Formula	Symmetry	Case	Theory	E$_{ads}$ of NH (RPBE) [eV]	E$_{ads}$ of NH$_{2}$ (RPBE) [eV]	E$_{ads}$(NH) − E$_{ads}$(NH$_{2}$) (RPBE) [eV]
Zr$_{2}$Co$_{2}$Zn (112)	Immm	-	RPBE	-0.83	-1.08	0.25
Fe7Al	I4/mmm	(001) surface	RPBE	-0.12	-0.43	0.32
LiMgPdSn-type TiFeCoAl (110)	-	-	RPBE	-1.04	-0.68	-0.35